MACE-MPA-0 (machine-learned potential) gives AgCdAsS$_{4}$ in No. 82 (remark: without LO-TO splitting) a highest zone-center phonon frequency of 347 cm-1.